{"compound": "GaSc₅N₆", "space_group": "Cm, monoclinic", "method": "PBEsol", "remark": "doubtful", "hole conductivity effective mass (directional harmonic mean) [m_0]": 2.539}